Calculated properties

formula	space group	case	functional	remark	result
CHC(O)O* → CC(O)O* + H* on Ir(100)	-	-	RPBE//rev-vdW-DF2	not checked against measurements	reaction energy E_rxn, non-interacting separate adsorbates 0.13 eV
non-crystalline In-Ga oxide of metal composition In:Ga = 2:1	-	O atom (bonded to 3 In at 2.08 to 2.23 Å), no defects, quench #5	r²SCAN with semicore states	such values missed their lab check; a learned potential made the glass	¹⁷O QCC (C_Q) 2.00 MHz
4H-SiC	P63mc	As on Si's site next to vanadium (V, which isn't a vacancy) on Si's site, in its lowest form at each charge	HSE06	the pair may not be bound; not checked against measurements	algebraically smallest eigenvalue of P_ij, the elastic dipole tensor, in the +2 charge state with E_F at the valence-band edge (positive if the crystal expands) -1.5 eV; middle of the three eigenvalues of the elastic dipole P, charge state q = +2, Fermi level pinned at the VBM, P > 0 for expansion 9.2 eV; maximum principal elastic dipole, charge +2, E_F − E_VBM = 0 (positive for expansion) 9.5 eV
α-cristobalite SiO2(101) at a hydroxyl coverage of 4.9 nm⁻² (one OH per silanol Si)	-	reaction O-InMe2* + glycol → O-InMe(OCH2CH2OH)* + CH4 (co-reactant's ligand exchange; following O-H* + InMe3 → O-InMe2* + CH4; the grafted In is bonded to one O and one OH of the surface), slab area 1.63 nm² per cell	transition-state theory on RPBE//r²SCAN+rVV10	r2SCAN+rVV10 missed its lab check on barriers	log10 surface reaction rate constant (s⁻¹, from the adsorbed state, 100 °C) -4.9; log10 surface reaction rate constant (s⁻¹, from the adsorbed state, 200 °C) -1.3; log10 surface reaction rate constant (s⁻¹, from the adsorbed state, 300 °C) 1.0; log10 surface reaction rate constant (s⁻¹, from the adsorbed state, 400 °C) 2.7
non-crystalline In-Ga oxide of metal composition In:Ga = 1:5	-	O atom (neighbours Ga at 1.82 Å (which has 4 O), Ga at 1.83 Å (4 O), Ga at 2.08 Å (3 O); 3.13 Å from the defect) at an O vacancy holding one H (charge -1; as H on metal; the missing O was bonded to 4 Ga; nearest metals Ga at 1.4 Å, Ga at 1.8 Å, Ga at 2.3 Å, Ga at 2.5 Å and Ga at 3.3 Å)	HSE06 on r²SCAN geometries	such values missed their lab check; a learned potential made the glass; it may ionize in a larger cell; metals trap two of the electrons, and in HSE06 such forms are almost never as stable as charge +1; the sign means little, as η is near 1	¹⁷O QCC (C_Q) 5.46 MHz; EFG asymmetry parameter η 0.88
ordered Hf0.5Zr0.5O2	Pc	aluminum-fluorine pair (Al_Hf–F_O), polar orthorhombic phase, Hf and Zr in alternate (001) planes, charge -1, spin 1/2, on the O site with 2 Hf and 1 Zr at a mean 2.11 Å, about C1 symmetry, nucleus: Hf with 7 O at 2.06 to 2.33 Å, 3.26 Å from the atom with the most spin	DD-PBE0 on HSE06 geometries	-	∫(ρ↑ − ρ↓) dV over the atom's Voronoi cell 0.078 electrons
non-crystalline Ga-Zn oxide of metal composition Ga:Zn = 1:5	-	O atom (of a hydroxyl; neighbours Zn at 1.98 Å (which has 4 O), Zn at 1.98 Å (4 O), Zn at 2.15 Å (5 O); H at 0.972 Å; 0.97 Å from the defect) at interstitial H (charge -1; as a hydroxyl; nearest metals Zn at 2.4 Å, Zn at 2.5 Å, Zn at 2.5 Å, Zn at 2.8 Å and Zn at 3.1 Å)	r²SCAN ΔSCF	a learned potential made the glass; it may ionize in a larger cell; metals trap two of the electrons, and in HSE06 such forms are almost never as stable as charge +1; without the cell's charged background, about 0.2 eV higher per unit of positive charge	O 1s core-level binding energy shift relative to the O average in the defect-free film 1.13 eV
amorphous In-Zn oxide (In:Zn = 1:1)	-	Zn atom (bonded to 4 O at 1.95 to 2.07 Å) (the lower in coupling of 2 such), defect-free, quenched sample 5	r²SCAN with semicore states	such values missed their lab check; a learned potential made the glass	⁶⁷Zn NMR quadrupolar coupling parameter C_Q -23.8 MHz
bond cleavage in adsorbed SiF2I yielding SiFI* + F* on the Mo/Si termination of tetragonal MoSi2(110)	-	-	optB88-vdW//rev-vdW-DF2	the same calculation in rev-vdW-DF2 missed its lab check	transition-state energy relative to the adsorbed reactant 0.95 eV
hydroxylated monoclinic HfO2(-111), with 2.3 terminal OH and 2.3 bridging OH per nm²	-	reaction O-H* + CoCp2 → O-Co(C5H5)* + CpH (first ligand exchange), 1.31 nm² cell	rev-vdW-DF2//r²SCAN+rVV10	r2SCAN+rVV10 missed its lab check on barriers; a higher saddle may lie on the way; a spin crossing wasn't calculated; the barrier may be largely the molecule's release from another site	ΔE‡ (from the adsorbed state) 1.23 eV; apparent activation energy (TS relative to the separated reactants) 0.42 eV; reverse barrier height with respect to the products in their adsorbed state 0.32 eV; overall energy barrier including desorption (largest rise from any state to a later one) 1.53 eV
Pd at the Σ19 (116)[1-10] symmetric tilt grain boundary in bcc Mo	-	substituting on the most open Mo site, one solute atom per 0.61 nm²	r2SCAN	this method missed its lab check	segregation energy relative to a substitutional site in bulk Mo (negative = favorable segregation) -1.04 eV
AlN(0001) with 3/4 ML of F (1 ML = one per top-layer Al atom)	-	surface F atom (bonded to Al; 0.1 Å below the adsorbate-free surface's top heavy atom; one of 4 alike) beside intact adsorbed H2S, θ = 1.00 nm⁻²	HSE06 ΔSCF on r²SCAN+rVV10 geometries	its lab check passed, but had no case like this; the slab has an unscreened polarization field; the slab's own field lowers the top's lines by roughly 0.55 eV against the substrate's; a bond of the surface opens	F 1s binding energy (referenced to the vacuum level of the adsorbate-free surface, calibrated to one measured line) 690.55 eV
rhombohedral perovskite lanthanum aluminum oxide	-	antimony atom occupying an aluminum lattice site (Sb_Al), net magnetization 1 μB (q = +1), 0 μB (q = 0)	DD-r²SCAN	one charge is never the lowest (negative U); such barriers missed their lab check, and real ones can be far lower	height of the crossing point above the initial-state minimum in the configuration coordinate diagram, electron capture at q = +1 0.01 eV; nonradiative electron capture barrier in the Marcus approximation, charge state +1 before capture 0.00 eV; classical h⁺ capture barrier (CCD curve crossing, q_initial = 0) 2.14 eV; Marcus-theory energy barrier to hole capture, initial charge 0 0.99 eV
ruthenium metal (Ru)	P6_3/mmc	fully relaxed (11-22)[-1-123] shear deformation	r2SCAN	-	ΔV/V_0 at shear strain γ = 1.4% 0.0 %; ΔV/V_0 at shear strain γ = 3.5% 0.0 %; ΔV/V_0 at shear strain γ = 7% 0.2 %
anatase (titania)	-	iron atom occupying a titanium lattice site (Fe_Ti), net magnetization 5 μB (q = -1), 4 μB (q = -2)	r2SCAN	one charge would lose its carrier to a band; depends on the cell's size	total mass-weighted distortion ΔQ (-1/-2) 0.35 amu^½ Å; largest atomic displacement between the -1 and -2 charge states 0.02 Å
F-terminated α-Al2O3(0001) (10.2 F/nm²)	-	reaction Al(CH3COO)3* → Al vacancy + Al(CH3COO)3(g) at a top Al atom (originally bonded to 3 F and 3 O), 1.37 nm² cell of a rebuilt version of the surface	RPBE//r²SCAN+rVV10	not checked against measurements; the surface has many rebuilt forms, and lower ones may exist	desorption energy of the etching product 2.94 eV